Task: estimate the r2SCAN on r2SCAN+rVV10 geometries result for a surface Ir atom (bonded to 9 Ir, and to N of the adsorbate; 0.1 Å above the adsorbate-free surface's top heavy atom) beside reacted SiH2(NHtBu)2 (split into C8H20N2Si (on Ir) and 2 × H (on Ir)) on adsorbate-free Ir(111) (adsorption density 0.63 nm⁻²) (remark: other products may be lower).
Answer: Bader charge of Ir (ground state) 0.11 e and Bader charge of Ir (with the core hole, counting its charge) -0.05 e